Computed values

gas-phase proton-transfer reaction BCl$_{3}$ + CH$_{3}$CH(CH$_{3}$)OH → BCl$_{2}$OCH(CH$_{3}$)$_{2}$ + HCl
functional: PBE0-D3(BJ)//ωB97X-D3(BJ)
reaction enthalpy ΔH$_{r}$ (298 K): -66.1 kJ mol⁻¹

gas-phase reaction Pb(OEt)4 → Pb(OH)(OEt)3 + C2H4
functional: ωB97M(2)//PBE0-D3(BJ)
remark: not checked against measurements
ΔrH(298 K): 61.1 kJ mol⁻¹

gas-phase reaction Ta(OEt)5 + SiH4 → TaH(OEt)4 + SiH3(OEt)
functional: ωB97M(2)//PBE0-D3(BJ)
remark: not checked against measurements
ΔrH(298 K): 51.2 kJ mol⁻¹

the gas-phase reaction Al(acac)I2 → Al(CH3C(O)CHC(CH2)O)I2 + H, acac: acetylacetonate
functional: optB88-vdW//PBE0-D3(BJ)
remark: not checked against measurements
heat of reaction, ΔH, at 298 K: 375.2 kJ mol⁻¹

gas-phase proton-transfer reaction Ga(C$_{2}$H$_{5}$)$_{3}$ + HCl → Ga(C$_{2}$H$_{5}$)$_{2}$Cl + C$_{2}$H$_{6}$
functional: PW6B95-D3(BJ)//ωB97X-D3(BJ)
reaction enthalpy ΔH$_{r}$ (298 K): -166.8 kJ mol⁻¹

gas-phase oxidative addition Rh(EtCp)(CO) + H2 → RhH2(EtCp)(CO)
functional: r2SCAN-D4//ωB97X-D3(BJ)
remark: the same calculation in ωB97M-V missed its lab check on transition metals' reaction enthalpies
reaction enthalpy ΔH$_{r}$ (298 K): -166.3 kJ mol⁻¹

gas-phase reaction SiI3N(C(CH3)(NCH(CH3)2))(CH(CH3)2) → SiI3NHCH(CH3)2 + CH3CH(CH3)NCCH2
functional: r2SCAN-D4//PBE0-D3(BJ)
remark: not checked against measurements
heat of reaction, ΔH, at 298 K: 137.4 kJ mol⁻¹

gas-phase reaction SiF3CH3 → SiF2CH2 + HF
functional: RPBE//PBE0-D3(BJ)
remark: not checked against measurements
heat of reaction, ΔH, at 298 K: 390.4 kJ mol⁻¹

gas-phase reaction MoO2Br2 + SiH3OH → MoO2(OSiH3)Br + HBr, second reactant: a molecular model of a lone silanol, in its smallest model; surface modeled: silica
functional: ωB97M-V//ωB97X-D3(BJ)
remark: not checked against measurements
reaction enthalpy ΔH$_{r}$ (298 K): 0.6 kJ mol⁻¹
Gibbs free energy of reaction at 100 °C and 1 bar: 3.7 kJ mol⁻¹
Gibbs free energy of reaction at 200 °C and 1 bar: 5.3 kJ mol⁻¹
Gibbs free energy of reaction at 300 °C and 1 bar: 7.0 kJ mol⁻¹
Gibbs free energy of reaction at 400 °C and 1 bar: 8.7 kJ mol⁻¹

MoO$_{2}$Cl$_{2}$ + CH$_{4}$ → Mo(CH$_{3}$O)(OH)Cl$_{2}$ (addition, gas phase)
functional: ωB97M-V//ωB97X-D3(BJ)
remark: not checked against measurements
reaction enthalpy ΔH$_{r}$ (298 K): 87.7 kJ mol⁻¹
Gibbs free energy of reaction at 100 °C and 1 bar: 125.8 kJ mol⁻¹
Gibbs free energy of reaction at 200 °C and 1 bar: 136.9 kJ mol⁻¹
Gibbs free energy of reaction at 300 °C and 1 bar: 147.9 kJ mol⁻¹
Gibbs free energy of reaction at 400 °C and 1 bar: 158.8 kJ mol⁻¹

gas-phase reaction Ta(NtBu)(NEt2)3 → Ta(NtBu)(NHEt)(NEt2)2 + C2H4
functional: r2SCAN-D4//PBE0-D3(BJ)
remark: not checked against measurements
ΔrH(298 K): 80.7 kJ mol⁻¹

gas-phase reaction CoHI → Co + HI
functional: PBE0-D3(BJ)
remark: not checked against measurements; spin-orbit coupling is treated only roughly
ΔrH(298 K): 214.1 kJ mol⁻¹
reaction entropy at 298 K and 1 bar: 98 J/(mol K)

gas-phase reaction Hf(CH3O)(MeCp)2(CH3) + cyclo[NHSiH2NHSiH2] → Hf(cyclo[NSiH2NHSiH2])(CH3O)(MeCp)(CH3) + MeCpH, second reactant: a molecular model of a silazane ring of two Si; surface modeled: silicon nitride; MeCpH: 1-methylcyclopentadiene
functional: ωB97M-V//ωB97X-D3(BJ)
remark: not checked against measurements; a structure keeps a stray imaginary mode
reaction enthalpy ΔH$_{r}$ (298 K): 41.7 kJ mol⁻¹
Gibbs free energy of reaction at 100 °C and 1 bar: 27.6 kJ mol⁻¹
Gibbs free energy of reaction at 200 °C and 1 bar: 25.1 kJ mol⁻¹
Gibbs free energy of reaction at 300 °C and 1 bar: 22.8 kJ mol⁻¹
Gibbs free energy of reaction at 400 °C and 1 bar: 20.7 kJ mol⁻¹

vapor-phase conversion of NbBr$_{5}$ and Al(CH$_{3}$)$_{2}$Cl into NbBr$_{4}$Cl and Al(CH$_{3}$)$_{2}$Br by exchange of ligands
functional: r2SCAN-D4//ωB97X-D3(BJ)
remark: not checked against measurements
reaction enthalpy ΔH$_{r}$ (298 K): 0.4 kJ mol⁻¹

the gas-phase reaction CH3CH(CH3)NCHCHNH → CH3CHCH3 + NHCHCHN
functional: r2SCAN+rVV10//PBE0-D3(BJ)
remark: not checked against measurements
heat of reaction, ΔH, at 298 K: 290.5 kJ mol⁻¹

the gas-phase reaction MoF6 + cyclo[CH2SiH2CH2SiH2] → Mo(CH2SiH2CH2SiH2F)F5, second reactant: a molecular model of a carbosilane ring of two Si; surface modeled: a low-k organosilicate
functional: PW6B95-D3(BJ)//ωB97X-D3(BJ)
remark: not checked against measurements
reaction enthalpy ΔH$_{r}$ (298 K): -113.1 kJ mol⁻¹